| formula | symmetry | case | theory | remark | electron affinity [eV] |
|---|---|---|---|---|---|
| As1 Ga1 O4 | C222₁, No. 20 | (110) slab, 5.0 Å film | PBEsol+D3(BJ) | - | 4.5 |
| Cs2 S1 Te2 Zn2 | C2/m, No. 12 | (110) slab, 12.4 Å film | HSE06 | - | 1.2 |
| Pb5 S1 Se3 Te1 | Cm, No. 8 | (010) slab, 4.3 Å film | HSE06 | - | 3.0 |
| HfZrO4 | I41/amd | (110) surface, 3.6 Å film | N12 | - | 2.2 |
| Cd4 S4 Se1 Zn1 | Imm2, No. 44 | (010) slab, 8.1 Å film | PBEsol | - | 4.3 |
| 2H-CdI₂ | P3̄m1, No. 164 | two-dimensional (2D) nanosheet, 3 layers | LDA | - | 4.0 |
| Ba1 Br3 Rb1 | Pmmn, No. 59 | (100) slab, 9.8 Å film | PBEsol+D3(BJ) | - | 1.5 |
| Al1 O3 Sc1 | P2₁/m, No. 11 | (010) slab, 6.5 Å film | PBEsol | - | 1.8 |
| In3GaTeSe3 | Pm | sheet, 2 layers | r²SCAN+D3(BJ) | doubtful | 3.9 |
| Bi1 Br6 Rh1 | - | neutral V_Bi in a sheet, 32-atom cell | HSE06 | - | 6.1 |
| O8 W2 Zr1 | P3̄m1, No. 164 | two-dimensional (2D) nanosheet, 2 layers | r²SCAN+D3(BJ) | - | 5.3 |
| O1 Si1 Sr3 | Pnma, No. 62 | (100) slab, 3.5 Å film | r2SCAN | - | 2.2 |
| ordered Sn₀.₈Ge₀.₂Se | I4, No. 79 | (100) slab, 13.9 Å film | LDA | - | 4.2 |
| Br1 H1 Hf1 Se1 | - | neutral V_Hf in a sheet, 36-atom cell | PBEsol | doubtful | 5.6 |
| Na2InGaSe4 | I-4 | (100) surface, 10.1 Å film | HSE06 | - | 3.5 |
| Ag1 Ga1 Te3 Zn1 | Cm, No. 8 | (010) slab, 8.7 Å film | AM05 | - | 3.4 |